Calculated properties

[LDA] PtNiSi2 (space group P4mm), neutral Ni vacancy, 32-atom cell: mean outward relaxation of the nearest neighbours around the defect = -0.023 angstrom, maximum displacement of a host atom from its unrelaxed position = 0.129 angstrom
[PBEsol] tetragonal Ga4Na (space group I4/mmm, no. 139), neutral V_Na center, 25-atom cell: mean outward relaxation of the nearest neighbours around the defect = -0.019 angstrom, maximum displacement of a host atom from its unrelaxed position = 0.065 angstrom
[PBEsol] trigonal AlTaTiC (space group P-3m1, no. 164), neutral V_C center (next to 6 Ti), 32-atom cell: mean outward relaxation of the nearest neighbours around the defect = 0.069 angstrom, maximum displacement of a host atom from its unrelaxed position = 0.069 angstrom
[PBEsol] hexagonal Nb5TaC6 (space group P-6, no. 174), neutral V_Nb center (site 4 of 4), 36-atom cell: mean outward relaxation of the nearest neighbours around the defect = 0.417 angstrom, maximum displacement of a host atom from its unrelaxed position = 1.042 angstrom